First-principles data

## amorphous HfO2 with 6.7 OH/nm², reaction [CH3S]* + HfCp(NMe2)3 → NMe2* + [CH3S]Hf(C5H5)(NMe2)2 (HfCp(NMe2)3 = (cyclopentadienyl)tris(dimethylamido)hafnium) at a full inhibitor layer of methanethiol (bound by MeSH + OH* → CH3S* + H2O; 3.3 per nm²), 1.19 nm² of surface per supercell
rev-vdW-DF2//r2SCAN+rVV10 results
remark: not checked against measurements; from a constrained structure, not a true saddle; one patch of a glass that a learned potential made; the true top may be higher
apparent barrier (transition state vs. separated reactants): -0.31 eV
surface reaction barrier starting from the adsorbed state: 0.57 eV

## Ir(111) slab with a p(2×2) array of O adatoms in threefold fcc positions (¼ monolayer), C atom (in CH3; bonded to 3 H, and to Ir of the surface) of reacted ZnMe2 (split into CH3Zn (on Ir) and CH3 (on Ir)), surface coverage 0.98 nm⁻²
RPBE ΔSCF on r2SCAN+rVV10 geometries results
remark: its lab check passed, but had no case like this; other products may be lower
C 1s core-level binding energy (CLBE, Fermi-level reference, aligned to one measured peak): 282.58 eV

## amorphous oxide of In and Zn in the atomic ratio 1:2, Zn atom (bonded to 4 O; 3.53 Å from the defect) at an O vacancy (charge 0; the missing O was bonded to 2 In and 2 Zn; nearest metals In at 2.0 Å, Zn at 2.0 Å, Zn at 2.1 Å, In at 2.4 Å and Zn at 3.4 Å)
LAK on r2SCAN geometries results
remark: such values missed their lab check; a learned potential made the glass; it may ionize in a larger cell; the sign means little, as η is near 1
⁶⁷Zn C_Q: 20.3 MHz

## self-supporting (101)-cut sheet of tetragonal anatase (I41/amd) TiO2 made up of 4 layers of cations, 2×1 supercell, 2 HF adsorbed on each surface per 39 Å² cell
r2SCAN+rVV10 results
remark: not checked against measurements
⟨q_Bader⟩ of cations in cation layer 1 (surface layer = 1, average of both faces): 2.38 e
⟨q_Bader⟩ of cations in cation layer 2 (surface layer = 1, average of both faces): 2.36 e

## O in place of one Sc atom in the top plane of the Sc-terminated ScSi(010) surface, axes c < a < b, O relaxes off the site
rev-vdW-DF2 results
remark: this method missed its lab check on pure metals; run without spin, though it may be magnetic; metastable, as the impurity lies lower away from the site
substitutional formation energy E_f (μ_O from gaseous H2O minus H2, μ_Sc from bulk solid Sc): 1.12 eV
energy change on moving the impurity to this site from an equivalent site 4.8 Å below the surface: -1.08 eV

## InGaZnO4 (amorphous, low density, 5.53 g/cm³), O atom (bonded to 3 In; 3.34 Å from the defect) at interstitial H (charge -1; as a hydroxyl; nearest metals Ga at 2.3 Å, Zn at 2.6 Å, In at 2.8 Å, In at 2.8 Å and Zn at 2.9 Å)
LAK on r2SCAN geometries results
remark: such values missed their lab check; a learned potential made the glass; it may ionize in a larger cell; metals trap two of the electrons, and in HSE06 such forms are almost never as stable as charge +1; includes a lasting rearrangement of the glass
¹⁷O quadrupole coupling constant (C_Q): 3.52 MHz

## amorphous SiO2 with 4.1 OH/nm², tricarbonyl(trimethylenemethane)ruthenium adsorbed on a full inhibitor layer of butylphosphonic acid (bound by BuPO3H2 + OH* → PC4H10O3* + H2O; 3.4 per nm²), less one molecule per cell,, surface cell area 1.45 nm², p = 10 Pa
transition-state theory on HSE06-D3(BJ)//r2SCAN+rVV10 results
remark: not checked against measurements; one patch of a glass that a learned potential made; the slab has a lower form; with estimated vibrations
log10 of the equilibrium site occupancy (fraction of sites) by the intact molecule at 250 °C, neglecting reactions: -7.6

## rutile germanium(IV) oxide, hafnium substituting for germanium (HfGe), uncharged defects, concentration 1×10^20 cm^-3
r2SCAN + T-matrix and Boltzmann transport results
remark: this method missed its lab check
κ_lat perpendicular to c at 300 K: 31.4 W m-1 K-1
κph(300 K) along c: 50.0 W m-1 K-1